Computed values

With rev-vdW-DF2, we obtain for CH<sub>3</sub>CH<sub>2</sub>I adsorbed on the (0001) surface of ruthenium precovered with 0.6 p-cymene per nm² (1.59 nm² cell, cymene: p-cymene) (remark: this method missed its lab check on clean surfaces; the clean surface's cell may differ in width) an E<sub>ads</sub> − E<sub>ads</sub>(clean surface), positive if weaker of 0.10 eV.